1. YBiSe3 (R3m, no. 160): r²SCAN+rVV10 and r²SCAN (remark: signs depend on the cell's orientation) piezoelectric stress coefficient e15 0.27 C m⁻², piezoelectric stress coefficient e22 0.61 C m⁻², piezoelectric stress coefficient e31 0.42 C m⁻², piezoelectric stress coefficient e33 0.61 C m⁻²
2. AgNO3 (R3c): r2SCAN (remark: signs depend on the cell's orientation) piezoelectric stress coefficient e15 0.23 C m⁻², piezoelectric stress coefficient e22 -0.18 C m⁻², piezoelectric stress coefficient e31 -0.43 C m⁻², piezoelectric stress coefficient e33 -0.69 C m⁻²
3. LaHfSbO6 (P312): r2SCAN (remark: signs depend on the cell's orientation) piezoelectric stress coefficient e14 -0.11 C m⁻², piezoelectric stress coefficient e22 0.14 C m⁻²
4. NaLaCoWO6 (P2_1, no. 4): r²SCAN+U and HSE06 (remark: signs depend on the cell's orientation) piezoelectric stress coefficient e34 -0.35 C m⁻², piezoelectric stress coefficient e36 -0.02 C m⁻²